Simulation summary

Compound, Symmetry, Case, Method, Result
manganese iron germanide (MnFeGe), P6_3/mmc, under 3 GPa, OFR2, density of states within about 0.2 eV of the Fermi level 0.593 states/eV per atom; spin polarisation near the Fermi level -2.41 %; largest spin moment on one atom 2.480 μB
MgPb2SSe2, Cmc21, -, PBEsol, formation energy -0.75 eV/atom